Calculated properties

With PBE, we obtain for Ba2 Bi1 O6 Ta1 (No. 25) (using the Pb2BiTaO6 cell parameters) a m_e* of 0.97 m_e. Calculations on Cd2 Ga1 In3 O8 (No. 166) with MACE-MPA-0 (machine-learned potential) yield a C44 of 41.81 GPa, a VRH Poisson's ratio of 0.342, a polycrystalline longitudinal elastic wave velocity v_l of 5.410 km s⁻¹, a v_t (polycrystal) of 2.652 km s⁻¹ and an elastic Debye temperature θ_D of 369.8 K. Calculations on Al2 In1 N6 Sc3 (No. 12) ((001)-plane biaxial strain: +3%) with SevenNet-0 (machine-learned potential) yield an E(ε) − E(0) of 22.41 meV/atom and an average in-plane normal stress (+ tensile, − compressive) of 10.39 GPa. With PBEsol, we obtain for Ge1 Ni1 Pt3 Si3 (No. 6) a mean density of states in a window of roughly ±0.2 eV centred on E_F of 0.283 states/eV per atom. Calculations on Pb2CeWS6 (P4/mmm) with SevenNet-0 (machine-learned potential) yield a formation enthalpy of -0.57 eV atom⁻¹. With PBEsol, we obtain for lutetium chromite (No. 62) ((001)-plane biaxial strain: +3%) (remark: not the ground state) a maximum distance from Lu to its first-shell neighbors of 2.694 Å and a relative change in the (001) interplanar spacing of -2.811 %. With PBEsol, we obtain for Bi2Al4O9 (Pbam) (-1.5% biaxial strain in the (001) plane) a m_e* of 0.56 m_e. With PBE, we obtain for Cd1 Se2 Sn1 (No. 156) (using the PbCdSe2 cell parameters) a ⟨d_NN⟩ of 2.760 Å and a mean distance between the tin site and the 4 closest atoms of 2.972 Å.